Formula & Space group & Case & Method & Local moment on the solute [μB] & Change in the total moment from the defect [μB] \\
\hline
bcc elemental iron & No. 229 & gallium at a substitutional site & RPBE & -0.1 & -1.1 \\